Sr-W co-doped Pbcn HfO2 (6.25 cat.% Sr, 6.25 cat.% W), cell and ions relaxed to zero stress, single Hf28Sr2W2O64 SQS cell / r²SCAN+rVV10 / cell volume divided by the number of cation sites 36.17 Å³
amorphous In-Ga-Zn oxide (In:Ga:Zn = 2:3:1), Zn atom (bonded to 4 O; 3.43 Å from the defect) at an O vacancy with one H 2.5 Å away (charge -1; as H on metal; the missing O was bonded to 2 Ga and 1 Zn; the metals nearest to the vacant site are Ga at 1.4 Å, Zn at 1.6 Å, Ga at 2.9 Å, Ga at 3.4 Å and Zn at 3.4 Å) / r²SCAN (remark: not checked against measurements; a learned potential made the glass; metals trap two of the electrons, and in HSE06 such forms are almost never as stable as charge +1; without the cell's charged background, about 0.2 eV higher per unit of positive charge; with the core hole its sign may differ) / initial-state chemical shift of the Zn 1s binding energy from its mean in the defect-free film -0.50 eV / Zn 1s binding energy shift without final-state effects, relative to the same atom in the absence of the defect 0.03 eV
Cr adatom on single-layer 1T-HfS2 / rev-vdW-DF2 (remark: the same calculation in r2SCAN+rVV10 missed its lab check on metal adatoms; a closer site of lower spin may have been missed) / adatom adsorption energy, E_ads = E(slab+atom) − E(slab) − E(atom) -2.686 eV
amorphous indium gallium zinc oxide with an atomic ratio of In:Ga:Zn = 1:1:2, O atom (bonded to 2 Ga and 1 Zn at 1.86 to 1.99 Å), defect-free, melt-quenched sample 8 / LAK on r²SCAN geometries (remark: such values missed their lab check; a learned potential made the glass) / ¹⁷O QCC (C_Q) 4.78 MHz
am-Al2O3 with a surface F concentration of 7.2 at./nm², C atom (bonded to H, 2 C and Pt, and to Al of the surface) of intact adsorbed Pt(MeCp)Me3, surface coverage 0.90 nm⁻² / r²SCAN ΔSCF on r²SCAN+rVV10 geometries (remark: not checked against measurements; one small patch, and a learned potential made the glass; the surface is metastable, as it has a lower form) / core-level C 1s binding-energy shift (relative to C bonded to H, 2 C and Pt in gaseous Pt(MeCp)Me3, 1.43, 1.43 and 2.33 Å from its heavy neighbours) 0.80 eV / initial-state part of the C 1s shift (relative to C bonded to H, 2 C and Pt in gaseous Pt(MeCp)Me3, 1.43, 1.43 and 2.33 Å from its heavy neighbours) 1.56 eV / final-state (screening) part of the C 1s shift (relative to C bonded to H, 2 C and Pt in gaseous Pt(MeCp)Me3, 1.43, 1.43 and 2.33 Å from its heavy neighbours) -0.76 eV
P42/nmc tetragonal Hf0.5Zr0.5O2 containing 9.38% lanthanum and 9.38% vanadium on the metal sites, cell and ions relaxed to zero stress, single Hf13Zr13La3V3O64 SQS cell / r²SCAN (remark: not checked against measurements; the tetragonal cell is distorted, and is tetragonal only on average) / smallest pseudocubic lattice constant 5.134 Å / intermediate pseudo-cubic cell parameter 5.163 Å / longest pseudocubic axis 5.242 Å
Ge, In–vacancy pair (VGe–InGe), at the measured lattice, charge 0, spin 1/2, about C2h symmetry, nucleus: Ge with 4 Ge at 2.45 to 2.46 Å, 8.22 Å from the atom with the most spin, mean of 2 alike / HSE06 (remark: probably depends on the cell's size; sensitive to the k-mesh) / local spin population from Voronoi analysis 0.005 electrons / Ns↑ − Ns↓ in the atom's PAW sphere 0.002 electrons / local p-channel spin population (PAW-sphere projection) 0.001 electrons
Si0.5Ge0.5(100)-(2×1), with one Cl on each dimer atom, etch step (*Ge)2(*GeCl)SiCl + Cl(g) → (*Ge)(*GeCl)SiCl2 + *Ge• (Cl• breaking the Si-Ge back bond, from the Si side), 1.22 nm² cell, Si site starting with one 2.04 Å bond to Cl and 2.38, 2.39 and 2.46 Å bonds to Ge / rev-vdW-DF2//r²SCAN+rVV10 (remark: r2SCAN+rVV10 missed its lab check on barriers; a structure isn't fully relaxed; its electronic state is in doubt; one random arrangement of the alloy; semilocal DFT tends to lower or remove radicals' barriers; the saddle may be that of another motion) / activation barrier in the reverse direction 1.45 eV
pre-reactive complex for the protonolysis reaction Ti(OH)2Cl2 + H2O → Ti(OH)3Cl + HCl in the gas phase, multiplicity = 1 / ωB97X-D3(BJ) / H–Cl distance (bond formed in the reaction) 2.55 Å / Mayer bond order of the new H–Cl bond made by the reaction 0.03
gaseous Zn(OMe), name: methoxozinc / binary-encounter-Bethe (BEB) theory on G0W0 levels//ωB97X-D3(BJ) (remark: not checked against measurements) / energy of the electron-impact ionisation cross-section maximum 86 eV
substrate-free ZrO2 film 6 cation layers thick, cut parallel to the (101) plane of the tetragonal P42/nmc crystal, indexed on a 3.6 × 3.6 × 5.2 Å cell, with 2 H2O taken up on each face, doped with 2 Al for Zr and 1 O vacancy per 45 Å² cell, dopants in the second cation layer / r²SCAN on r²SCAN+rVV10 geometries (remark: the same calculation in r2SCAN+rVV10 missed its lab check; includes a lasting rearrangement of the host; the doped film is only metastable with the dopants in the middle) / solute segregation energy E_segr from the film's mid-thickness (negative for favourable segregation) -0.366 eV per Al
clean wz-ZnO(10-10) surface, ordered monolayer of the carboxylic acid C13H23F3O2 (R-COOH → RCOO* + H*, R = 12,12,12-trifluorododecyl, H* on a surface anion), areal density 3.98 nm⁻², 2-molecule supercell / rev-vdW-DF2 (remark: not checked against measurements) / per-molecule reaction energy ΔEr (from the uncoated surface and gaseous reactant, ΔEr < 0 favorable) -2.99 eV / SAM formation energy per area vs the unfunctionalized surface and gas-phase precursor (favorable when negative) -11.9 eV/nm²
zinc-blende InP (space group F-43m), Be on In's site next to Sn on In's site, charge 0, Cs symmetry, local vibrational mode: the 5th highest of 6, in a phonon gap / r²SCAN (remark: its lab check passed, but had no case like this) / harmonic wavenumber ν̃ 244 cm^-1
Al2Sc (space group Fd-3m, #227), free-standing (111) slab, 1.09 nm thick,, 9 atomic planes, both surfaces ending in Al 1.64 Å above the adjacent Sc plane as cut / PBEsol on rescaled r²SCAN geometries / Fermi-level DOS per atom 0.602 states/(eV atom)
gaseous GeF3, name: trifluorogermyl radical / G0W0@ωB97X-D3(BJ)//ωB97X-D3(BJ) (remark: not checked against measurements) / IE of occupied level 1, numbered from the top with degenerate levels merged 11.7 eV / IE of occupied level 2, numbered from the top with degenerate levels merged 15.5 eV / IE of occupied level 3, numbered from the top with degenerate levels merged 15.7 eV / IE of occupied level 4, numbered from the top with degenerate levels merged 16.1 eV / IE of occupied level 5, numbered from the top with degenerate levels merged 16.4 eV / IE of occupied level 6, numbered from the top with degenerate levels merged 17.0 eV
clean W(110), N atom (in C4H12N2Ti; bonded to 2 C and Ti) of the adsorbed product of the step Ti(NMe2)3* → Ti(NMe2)2* + NMe2* (earlier: Ti(NMe2)4 dissociates at its bond to NMe2), surface coverage 0.88 nm⁻² / r²SCAN on r²SCAN+rVV10 geometries (remark: the product may have lower forms) / Bader effective charge of nitrogen in the ground state -1.28 e
GaAs, H–S defect pair (H_{i}–S_{As}), charge 0, C3v symmetry, local vibrational mode: the 3rd highest of 4, 2-fold degenerate / RPBE at r²SCAN's lattice (remark: may lie within the host's longitudinal optical band) / vibrational wavenumber in the harmonic approximation using a cell with 64 sites and a single k point 299 cm^-1
InAl3P4 (space group P-43m), Ba on In's site, an ordered alloy / DD-RSH-CAM (remark: this charge state isn't settled) / shortest Ba–P bond length, q = +2 2.95 Å / barium displacement from the lattice site in the +2 charge state 0.88 Å
a single Cu adatom on bare C54-TiSi2(001) / RPBE (remark: the same calculation in r2SCAN+rVV10 missed its lab check on barriers; the adatom is only metastable, as it can enter the surface; a lower site may have been missed; the adatom is metastable, as it's lower once it enters or rearranges the surface; it may sink or react before it hops; the thin slab distorts; the surface is metastable, as it has a lower form) / second-lowest directional hopping barrier for surface diffusion 0.389 eV
the gas-phase abstraction Sn(CH3)4 + OH → Sn(CH2)(CH3)3 + H2O / ωB97X-D3(BJ) / activation entropy at 298 K and 1 bar relative to the separated reactants on the doublet surface -108.2 J/(mol K) / ZPE contribution to ΔH‡ relative to the separated reactants on the doublet surface -5.2 kJ/mol
O interstitial in amorphous In-Ga-Zn-O (In:Ga:Zn = 2:1:2), at a site where it rests at charge 0 as a peroxide ion, with O bonded to Zn at 2.10 Å, In at 2.20 Å, In at 2.23 Å, and O bonded to In at 2.30 Å, In at 2.41 Å, In at 2.44 Å / HSE06 (remark: a learned potential made the glass; not checked against measurements, and a related check on crystals missed; a single hole may be bound too weakly; one site in one model) / (-/0) level's depth below the conduction band minimum 0.34 eV / (2-/-) level's depth below the conduction band minimum 1.49 eV / (-/0) level relative to the valence band maximum 2.06 eV / (2-/-) level relative to the valence band maximum 0.91 eV
reaction Ir(cod)(Cp)* → Ir(cyclo[CCHCHCHCH])(cod)* + H* on Ir(211) precovered with 7.7 CO per nm², 1.82 nm² cell, cod: 1,5-cyclooctadiene / harmonic transition-state theory on rev-vdW-DF2 (remark: this method missed its lab check on clean surfaces' barriers; the saddle has no imaginary mode on a rigid slab; the barrier may be too low, as DFT didn't follow the whole path; any barrier to entering the layer is left out; may be too fast, as any rise to the separated fragments isn't counted) / log10(reaction probability per collision from the gas) at 300 °C, site blocking by the layer ignored 0.0
wurtzite Al0.67Sc0.33N (0001) film on a Pt(111) bottom contact and under a W(110) top contact, electrodes shorted, 8 cation planes thick, ordered alloy with zigzag chains of the rarer cation, fcc Pt and bcc W strained to fit the film, abrupt single-domain model / r²SCAN+rVV10 (remark: not checked against measurements; an electrode reconstructed; such voltages were far off in lab checks, mostly with the wrong sign) / top-minus-bottom electron barrier asymmetry at D = 0, expressed as a voltage -0.76 V
amorphous indium zinc oxide with an atomic In:Zn ratio of 1:5, O atom (bonded to 4 Zn; 3.48 Å from the defect) at an O vacancy holding one H (charge +1; as H on metal; the missing O was bonded to 4 Zn; nearest metals Zn at 1.9 Å, Zn at 2.0 Å, Zn at 2.1 Å, Zn at 3.1 Å and Zn at 3.1 Å) / r²SCAN (remark: not checked against measurements; a learned potential made the glass; without the cell's charged background, about 0.2 eV higher per unit of positive charge; with the core hole its sign may differ) / initial-state chemical shift of the O 1s binding energy from its mean in the defect-free film -0.37 eV / O 1s binding energy shift without final-state effects, relative to the same atom in the absence of the defect -0.33 eV